{"formula": "Al₂NP", "sg": "R3m, No. 160", "case": "Si_N center, 1 of 7 replaced", "xc": "PBEsol+D3(BJ)", "calculated gap between filled and empty levels [eV]": 0.000}
{"formula": "Pb₅Sn₃S₄Se₄", "sg": "Pmm2, No. 25", "case": "As_S center (site 3 of 4), 12.5% As substitution", "xc": "HSE", "calculated gap between filled and empty levels [eV]": 0.000}
{"formula": "WMo₃SSe₇", "sg": "Pm, No. 6", "case": "Sb_Mo center (site 1 of 3), 1 of 12 replaced", "xc": "DD-PBE0", "remark": "doubtful: the run may have ended in a false, metastable or unconverged electronic or spin state", "calculated gap between filled and empty levels [eV]": 0.000, "net spin moment of the cell [μB]": 0.500, "largest spin moment on one atom [μB]": 0.140}
{"formula": "Sn₃Ge₃STe₅", "sg": "P1, No. 1", "xc": "AM05", "calculated gap between filled and empty levels [eV]": 0.173}
{"formula": "BaSrHgSn", "sg": "F4̄3m, No. 216", "xc": "GGA-PBEsol", "calculated gap between filled and empty levels [eV]": 0.088}
{"formula": "BiInSb₂Te₆", "sg": "P1, No. 1", "case": "neutral V_Te center (site 6 of 6), 30 atoms/cell", "xc": "r2SCAN+D4", "calculated gap between filled and empty levels [eV]": 0.200}
{"formula": "Cd₇Se₆Te", "sg": "I4̄m2, No. 119", "case": "Cl_Se center (site 2 of 3), 1 of 12 replaced", "xc": "GGA-PBEsol", "remark": "doubtful: the moment doesn't fit the electron count, so bands are partly filled on this k-mesh", "calculated gap between filled and empty levels [eV]": 0.000}
{"formula": "Cu₂CrSe₄", "sg": "I4̄2m, No. 121", "xc": "LDA", "calculated gap between filled and empty levels [eV]": 0.068}
{"formula": "In₂GaAs₂Sb", "sg": "I4̄m2, No. 119", "case": "Pb_In center, 1 of 10 replaced", "xc": "r²SCAN", "calculated gap between filled and empty levels [eV]": 0.000}
{"formula": "In4SiS4", "sg": "Cc", "case": "Mg substituting for In (site 3 of 4), 1 in 16", "xc": "HSE", "calculated gap between filled and empty levels [eV]": 0.000}
{"formula": "BeTl2GeTe4", "sg": "I-42m", "case": "In substituting for Be, 1 in 4", "xc": "LDA", "calculated gap between filled and empty levels [eV]": 0.000}
{"formula": "In₃GaAs₂Sb₂", "sg": "Amm2, No. 38", "case": "Cd_In center (site 2 of 2), 1 of 12 replaced", "xc": "HSE", "calculated gap between filled and empty levels [eV]": 0.000}
{"formula": "Ga8P5As3", "sg": "R3m", "case": "neutral P vacancy (site 5 of 5), 48-atom cell", "xc": "HSE", "calculated gap between filled and empty levels [eV]": 0.000}
{"formula": "Cs₂TeCl₄Br₂", "sg": "I4/mmm, No. 139", "case": "neutral V_Br center, 36 atoms/cell", "xc": "GGA-PBEsol", "calculated gap between filled and empty levels [eV]": 0.499}
{"formula": "MgCd₂ZnSe₄", "sg": "P4̄2m, No. 111", "case": "neutral V_Zn center, 32 atoms/cell", "xc": "DSH", "calculated gap between filled and empty levels [eV]": 0.000}
{"formula": "sillimanite (Al₂SiO₅)", "case": "Li_Al center (4-fold site), 1 of 8 replaced", "xc": "DD-r2SCANH", "calculated gap between filled and empty levels [eV]": 4.806, "net spin moment of the cell [μB]": 2, "largest spin moment on one atom [μB]": 0.757}
{"formula": "In₂BAs₃", "sg": "P3m1, No. 156", "xc": "r2SCAN+rVV10", "calculated gap between filled and empty levels [eV]": 0.000}
{"formula": "CoGeTe", "sg": "Pbca, No. 61", "case": "neutral V_Co center, 24 atoms/cell", "xc": "GGA-PBEsol", "calculated gap between filled and empty levels [eV]": 0.000}
{"formula": "In₄Ga₂PAs₅", "sg": "Pm, No. 6", "xc": "SG4", "calculated gap between filled and empty levels [eV]": 0.044}
{"formula": "Cd2Sn2PSb3", "sg": "C2", "case": "Bi substituting for Cd, 25% Bi", "xc": "HSE", "calculated gap between filled and empty levels [eV]": 0.000}
{"formula": "Rb₂PbO₃", "sg": "Pnma, No. 62", "case": "Ga_Pb center, 1 of 4 replaced", "xc": "DD-RSH-CAM", "calculated gap between filled and empty levels [eV]": 3.799, "net spin moment of the cell [μB]": 1, "largest spin moment on one atom [μB]": 0.850}
{"formula": "In₂AlAs₂Sb", "sg": "Cm, No. 8", "xc": "PBEsol+D3", "calculated gap between filled and empty levels [eV]": 0.021}
{"formula": "LaSbP₂", "sg": "Cm, No. 8", "case": "Ca_La center, 1 of 9 replaced", "xc": "HSE", "calculated gap between filled and empty levels [eV]": 0.000}
{"formula": "Sn3Si5Ge8", "sg": "I-4", "case": "In substituting for Si (site 2 of 3), 1 in 10", "xc": "BLYP", "calculated gap between filled and empty levels [eV]": 0.000}